Calculated properties

At the ωB97X-D3(BJ) level, the activated complex of the gas-phase reaction in which Si2H6 silylates Nb(CH3)3Cl2 to yield Nb(SiH3)(CH3)2Cl2 and SiH3CH3 (singlet path) shows a length of the breaking Nb–C bond of 2.40 angstrom, a Nb–C Mayer BO (bond being broken) of 0.66, a length of the breaking Si–Si bond of 2.38 angstrom, a Mayer bond order of the breaking Si-Si bond of 0.74, a Nb-Si distance (forming bond) of 2.85 angstrom and a Nb–Si Mayer bond order (forming bond) of 0.33. According to ωB97X-D3(BJ), the gas-phase ligand exchange NbH3Cp2 + Al(CH3)3 → NbH3(CH3)Cp + Al(CH3)2Cp has a Nb-C distance (new bond, first product) of 2.16 angstrom, a Mayer bond order of the new Nb-C bond in the first product of 0.96, a Hirshfeld charge q(Nb) in the first product of 0.57 e, an Al–C internuclear separation for the new bond in the second-listed product of 2.26 angstrom, a MBO of the newly formed Al–C bond in product 2 of 1.88 and a net charge on Al in the second product from Hirshfeld population analysis of 0.50 e.